DFT results

[r²SCAN+rVV10] Ccce AuSn4(001) grown on Pmc21 ScAlN2(100) [wurtzite (11-20)]: smallest cross-interface atomic separation = 2.15 Å, interface dipole potential step ΔV = 2.12 eV
[r²SCAN+rVV10] Fm-3m Al(100) grown on I41/amd ThCl4(101) (remark: this method failed a lab check: work of separation): work of interfacial separation = 0.212 J/m2